At the r2SCAN+rVV10 level, AlSb(110) (F-43m) covered by AuBr(001) (P42/ncm) shows a work of separation of 0.484 J/m², a shortest distance across of 2.45 Å and an interface dipole of -0.252 eV.
At the r2SCAN+rVV10 level, CuAlO2(11-20) (P63/mmc) covered by Mo2N(101) (I41/amd) (remark: this method failed a lab check: work of separation) shows a work of separation of 2.44 J/m².
At the r2SCAN+rVV10 level, Fd-3m LaMg2(111) on P63/mmc Na3P(0001) (remark: this method failed a lab check: work of separation) shows a work of separation of 0.732 J/m².
According to r2SCAN+rVV10, InP(100) (F-43m) covered by PrOBr(001) (P4/nmm) has a work of separation of 0.479 J/m², a shortest distance across of 3.01 Å and an interface dipole of 0.115 eV.
According to r2SCAN+rVV10, PbI2(0001) (P63mc) [4H polytype] covered by AlP(111)A (F-43m) has a work of separation of 0.533 J/m², a shortest distance across of 2.56 Å and an interface dipole of -0.426 eV.
According to r2SCAN+rVV10, Si(100) (Fd-3m) covered by Ti2InN(0001) (P63/mmc) (remark: this method failed a lab check: work of separation) has a work of separation of 3.76 J/m².
According to r2SCAN+rVV10, Pnma PtSi(100) on Fm-3m BaF2(110) (remark: this method failed a lab check: work of separation) has a work of separation of 1.17 J/m².
According to r2SCAN+rVV10, Fm-3m TiN(100) on P63/mmc SrAgP(10-10) (remark: this method failed a lab check: work of separation) has a work of separation of 0.690 J/m².